Simulation summary

InTeAt [#14] by r2SCAN+rVV10 → formation energy -0.44 eV/atom
RbPb2NpCl8 [P2/m] by r2SCAN+U → formation energy -1.83 eV/atom